DFT results

Crystal & Case & Functional & Remark & Thermodynamic energy threshold E_thr at 0 K [eV] \\
\hline
gas-phase dissociative electron attachment e⁻ + InEt2(hmds) → InEt(hmds)⁻ + C2H5 & hmds: bis(trimethylsilyl)amido & B2GP-PLYP-D3(BJ)//ωB97X-D3(BJ) & not checked against measurements & 0.55 \\
gas-phase dissociative electron attachment e⁻ + SiMe2F2 → SiMeF2 + CH3⁻ & - & CCSD(T)//ωB97X-D3(BJ) & not checked against measurements & 4.13 \\
the gas-phase dissociative ionization e⁻ + LuH3 → LuH2 + H⁺ + 2 e⁻ & - & PBE0-D3(BJ)//ωB97X-D3(BJ) & not checked against measurements & 16.53 \\
the gas-phase dissociative ionization e⁻ + ZnMe(SiCl3) → ZnMe + SiCl3⁺ + 2 e⁻ & - & r2SCAN-D4//ωB97X-D3(BJ) & not checked against measurements & 10.87 \\
electron-attachment-induced cleavage of vapor-phase RhOCl2 into neutral RhCl2 and the atomic oxygen anion & - & B2GP-PLYP-D3(BJ)//ωB97X-D3(BJ) & not checked against measurements & 2.66 \\
dissociative attachment of a free electron to SiI2 (gas phase, products SiI⁻ and I) & - & ωB97M-V//ωB97X-D3(BJ) & not checked against measurements & 1.40 \\
reaction Ir(OH)(g) + e⁻ → Ir⁺(g) + OH⁻(g) + e⁻ & - & CCSD(T)//ωB97X-D3(BJ) & not checked against measurements; a ground state's spin is unsure & 10.25 \\
gas-phase dissociative ionization e⁻ + nPrSH → CH2CH2SH⁺ (rearranged) + CH3 + 2 e⁻ & parent molecule: 1-propanethiol & CCSD(T)//ωB97X-D3(BJ) & not checked against measurements & 10.45 \\